Simulation summary

According to r2SCAN+rVV10, the reaction Bi(CH3)3(g) → Bi(CH3)2* + CH3* (dissociative adsorption; Bi(CH3)2 goes to the As atom and CH3 to the Ga atom) at two bonded surface atoms (bare Ga and bare As) on clean GaAs (110) (in-plane supercell area 1.35 nm²) has a d(Bi-As) of the new bond, product of 2.73 Å and a d(C-Ga) of the new bond, product of 1.97 Å.